Calculated properties

θ-TaN(0001), with a full layer of NH in the places of the next N, surface Ta atom (bonded to 6 N; 4.1 Å below the surface's top heavy atom; one of 12 alike); RPBE ΔSCF on r²SCAN+rVV10 geometries (remark: its lab check passed, but had no case like this; an idealized termination; the slab is probably too thin, so it may be 0.4 eV off; its calibration, in a metal, may not carry over); Ta 4f7/2 binding energy (referenced to the Fermi level, calibrated to one measured line) 22.90 eV